LDA predicts that a Si-on-P substitution in FePS in P2$_1$/c (25% Si doping) (remark: doubtful) has a M$_{tot}$ per cell of 0.477 μB and a maximum site-projected spin moment of 0.230 μB.
TASK gives H substituting for O (3-fold site) in YSeO3F in P21/c (1 in 12) a M$_{tot}$ per cell of 1 μB and a maximum site-projected spin moment of 0.417 μB.
LDA predicts that an Ag-on-Cd substitution in ordered Cd$_{0.4}$Zn$_{0.6}$O in Imm2 (1 out of 6) has a M$_{tot}$ per cell of 0.996 μB and a maximum site-projected spin moment of 0.280 μB.
r²SCAN+rVV10 predicts that the neutral Al vacancy in ordered In$_{0.2}$Ga$_{0.6}$Al$_{0.2}$N in Imm2 (cell size N$_{atoms}$ = 50) has a M$_{tot}$ per cell of 3 μB and a maximum site-projected spin moment of 0.598 μB.
TM predicts that an I-on-Te substitution (site 6 of 7) in Mo$_3$VSeTe$_7$ in P3m1 (1 out of 21) has a M$_{tot}$ per cell of 1.979 μB and a maximum site-projected spin moment of 0.675 μB.
PBEsol predicts that a Hf-on-Nb substitution in monoclinic aluminum niobate in C2/m (1 out of 6) has a M$_{tot}$ per cell of 1 μB and a maximum site-projected spin moment of 0.381 μB.
PBEsol predicts that a Re-on-Ta substitution in wolframite-type gallium tantalate (1 out of 4) has a M$_{tot}$ per cell of 2 μB and a maximum site-projected spin moment of 0.938 μB.
PBEsol gives a Sb-on-Cd substitution in Ag$_2$CdSiSe$_4$ in I$\bar{4}$2m (1 out of 4) (remark: doubtful) a M$_{tot}$ per cell of 0.185 μB and a maximum site-projected spin moment of 0.045 μB.
PBEsol gives P substituting for O (next to 2 Ni) in Y2Ni2O7 in Fd-3m (1 in 28) (remark: doubtful: the moment doesn't fit the electron count, so bands are partly filled on this k-mesh) a M$_{tot}$ per cell of 4.889 μB and a maximum site-projected spin moment of 0.653 μB.
PBEsol predicts that a N-on-O substitution in CaZrTeO$_6$ in P312 (1 out of 18) has a M$_{tot}$ per cell of 1 μB and a maximum site-projected spin moment of 0.669 μB.
HSE06 predicts that a Cr-on-W substitution in WPd$_3$Cu$_2$ in P4/mmm (1 out of 4) (remark: doubtful) has a M$_{tot}$ per cell of 2.748 μB.
LDA gives the neutral Zn vacancy in ordered Cd$_{0.75}$Zn$_{0.25}$S$_{0.5}$Te$_{0.5}$ in P3m1 (cell size N$_{atoms}$ = 32) (remark: doubtful) a M$_{tot}$ per cell of 0.213 μB and a maximum site-projected spin moment of 0.080 μB.
HSE12 gives a Fe-on-vanadium substitution in Ti$_5$VN$_3$ in Cmmm (1 out of 4) (remark: doubtful: the cells may be in different spin or electronic states, so their differences needn't come from the stated change) a M$_{tot}$ per cell of 6.247 μB.
N12 gives Hf substituting for Cd in chalcopyrite CdGeP2 in I-42d (1 in 16) (remark: doubtful: the moment doesn't fit the electron count, so bands are partly filled on this k-mesh) a M$_{tot}$ per cell of 1.742 μB and a maximum site-projected spin moment of 0.513 μB.
AM05 predicts that a Zr-on-Mo substitution (site 1 of 2) in β-magnesium molybdate (1 out of 4) has a M$_{tot}$ per cell of 2 μB and a maximum site-projected spin moment of 0.602 μB.
PBEsol predicts that a Ga-on-Mg substitution in cubic magnesium germanide (1 out of 32) (remark: doubtful) has a M$_{tot}$ per cell of 0.172 μB and a maximum site-projected spin moment of 0.001 μB.
r²SCAN predicts that a Sn-on-Sb substitution in CsLi$_2$Sb in Pmmn (1 out of 8) has a M$_{tot}$ per cell of 1 μB and a maximum site-projected spin moment of 0.252 μB.
PBEsol gives As substituting for Se (site 2 of 2) in Tl2Se3 in P-1 (1 in 18) (remark: doubtful) a M$_{tot}$ per cell of 0.120 μB and a maximum site-projected spin moment of 0.018 μB.
TASK predicts that an As-on-Te substitution (site 1 of 2) in ordered CdSe$_{0.6}$Te$_{0.4}$ in Cm (1 out of 6) (remark: doubtful: the moment doesn't fit the electron count, so bands are partly filled on this k-mesh) has a M$_{tot}$ per cell of 0.556 μB and a maximum site-projected spin moment of 0.074 μB.
r²SCAN predicts that the neutral Zn vacancy in Sc$_2$Zn$_2$O$_5$ in P$\bar{3}$m1 (cell size N$_{atoms}$ = 36) has a M$_{tot}$ per cell of 2 μB and a maximum site-projected spin moment of 0.270 μB.
DD-RSH-CAM predicts that a neutral Cs vacancy in Cs2KRhCl6 in Fm-3m (40-atom cell) has a M$_{tot}$ per cell of 1 μB.
r²SCAN gives the neutral K vacancy (6-fold site) in K$_2$SnSe$_3$ in P$\bar{1}$ (cell size N$_{atoms}$ = 36) a M$_{tot}$ per cell of 1 μB and a maximum site-projected spin moment of 0.304 μB.
r²SCAN gives K substituting for Sr (4-fold site) in Sr2CuInO3S in P4/nmm (1 in 8) (remark: doubtful) a M$_{tot}$ per cell of 0.235 μB and a maximum site-projected spin moment of 0.033 μB.
r²SCAN gives a P-on-Zn substitution in kesterite copper zinc germanium sulfide (1 out of 5) a M$_{tot}$ per cell of 1 μB and a maximum site-projected spin moment of 0.287 μB.